Calculated properties

With PBEsol, we obtain for a neutral Fe-site vacancy (V_Fe) (12-fold site) in Fe7GaN2 (space group No. 225) (40-atom cell) an electronic density of states near the Fermi level (within about 0.4 eV) of 1.135 states/eV per atom, a spin polarisation of the electronic states near the Fermi level of -18.64 % and a maximum spin magnetic moment on a single atom of 2.945 μB.

With PET-OMat-S (machine-learned potential), we obtain for a neutral Si vacancy in La2Ni2GeSi (space group P-6m2) (24-atom cell, from the pure elements) an energy of formation of 2.24 eV.

With r2SCAN, we obtain for the (010) facet of Pd5Se (space group No. 12) (8.7 Å film) a calculated bandgap of 0.00 eV.

Calculations on a slab cut parallel to the (100) plane of MgRh2Zn2 (about 14 Å thick (on the ordered crystal's own axes), with Cd for the outermost Zn) with PBEsol yield an average distance from each atom to its closest neighbor of 2.563 Å, a thickness between the outermost atoms of 13.54 Å and a substituent–host nearest-neighbor distance in the film of 2.704 Å.

Calculations on a sheet of PtSn2Nb2S10 (space group Cm) (2 layers) with HSE06+D3(BJ) yield a calculated minimum direct energy gap of 0.440 eV.

Calculations on GaAlSe3 (space group No. 12) with rev-vdW-DF2 yield an atomic volume of 24.7 Å^3/atom.

Calculations on MgPb4Se5 (space group No. 12) with optPBE-vdW yield a calculated bandgap of 0.66 eV.

With HSE06, we obtain for the (110) surface of Y4RuNi3 (space group P4/mmm) (7.1 Å film) a vacuum work function of 3.40 eV.